Crystal, Symmetry, System, Method, Work function [eV], lab value
Bi6SbO12, R-3, (10-10) surface, r2SCAN, 5.28, -
HfRu3B, "Pm-3m, No. 221", (221) surface plane, r2SCAN, 4.54, -
Fe4Co, "I4/m, No. 87", (121) surface plane, r2SCAN, 4.91, -
copper, -, (100) surface plane, r2SCAN+rVV10, 4.65, "work function 4.6 eV ((100) face, experimental)"
Er2CuAl, "Fm-3m, No. 225", (111) surface plane, r2SCAN+rVV10, 3.04, -
Y2CdIn, "Fm-3m, No. 225", (211) surface plane, r2SCAN, 3.40, -
Zr2Ag, "I4/mmm, No. 139", (103) surface plane, r2SCAN+rVV10, 4.02, -
Sc2SiTe, "R-3m, No. 166", (10-17) surface plane, r2SCAN+rVV10, 4.57, -
MgPt2Al, Fm-3m, (221) surface, r2SCAN, 4.24, -
Sc3Sn, "P6_3/mmc, No. 194", (10-10) surface plane, r2SCAN, 3.73, -
full-Heusler Ru2VGa, -, (331) surface plane, r2SCAN, 4.36, -
CaNi3Al2, "P6/mmm, No. 191", "(30-31) surface plane, no spin", r2SCAN+rVV10, 3.87, -
aluminum diboride, "P6/mmm, No. 191", (0001) surface plane, PBEsol, 4.77, -
Sr3AlGe2, "C2/m, No. 12", (401) surface plane, r2SCAN, 2.87, -
Cu2ZrSn, P63/mmc, (21-30) surface, r2SCAN, 4.64, -
BaPt5Si2, Immm, (103) surface, r2SCAN, 3.91, -